First-principles data

D022 TiAl₃ [No. 139]; DFT-PBE; energy of formation: -0.40 eV per atom [experiment: formation enthalpy = -146.44 kJ/mol (298 K)]
Pd6AlBBi [P-6]; revTPSS (remark: doubtful: it includes the strain energy of another functional's geometry); energy of formation: -0.41 eV per atom
orthorhombic TaNbP₂ [No. 44]; PET-OMAD-S (machine-learned potential); bulk modulus: 189 GPa
fluorite-type NiSi₂, -1% [001] uniaxial strain; PET-OMAD-S (machine-learned potential); lowest optical phonon at the zone centre (negative if imaginary): 312.1 cm⁻¹
rhombohedral LiSbS₂ [No. 166], in the LiSbSe₂ lattice; PBE+D3; theoretical smallest direct gap: 1.084 eV
orthorhombic NaLaTi₂Se₆ [No. 38]; DFT-PBEsol; energy of formation: -1.15 eV per atom
tetragonal W₃MoO₁₂ [No. 107], pressurized to 6 GPa; DFT-r2SCAN; theoretical band gap: 0.71 eV
orthorhombic TaNbBi₂ [No. 44]; DFT-PBEsol; lowest optical phonon at the zone centre (negative if imaginary): 81.19 cm⁻¹